DFT results

crystal; system; theory; remark; Fermi contact term for ⁶⁹Ga [MHz]; dipolar hyperfine coupling T(⁶⁹Ga) (A∥ = A_iso + 2T) [MHz]
α-GaN; defect pair of a lithium-for-gallium substitution and an iron-for-gallium substitution, charge -2, spin 5/2, about Cs symmetry, nucleus: Ga with 4 N at 1.88 to 1.98 Å, 3.15 Å from the atom with the most spin, mean of 2 alike; PBEsol on HSE06 geometries; the isotropic part lacks core polarization; 9.03; 1.05